Computed values

crystal; symmetry; functional; result
MnRb2SbF6; I4/mmm, No. 139; r2SCAN+U; "average net Bader charge per Rb atom 0.91 e; average net Bader charge per Mn atom 1.66 e; average net Bader charge per Sb atom 1.53 e; average net Bader charge per F atom -0.83 e"
ZnCu3Zr8; P4/mmm, No. 123; DFT (r2SCAN); "volume-normalized absorption cross section of a small nanosphere in water (400–700 nm) 14 μm²/μm³; volume-normalized absorption cross section of a small nanosphere in water (700–1350 nm) 4.6 μm²/μm³"